First-principles data

rev-vdW-DF2 run on penetration of atomic phosphorus into the silicon-terminated (021) surface of ZrSi2, axes c < a < b, 1.6 P atoms/nm², from its most stable site on the surface to that up to 2.58 Å deep (remark: not checked against measurements; rough, as the saddle is mainly a motion of other atoms; the saddle leads to a state with a displaced host atom) finished: zero-point correction to the barrier = 0 eV, rate prefactor (300 °C) = 2.4e+12 s⁻¹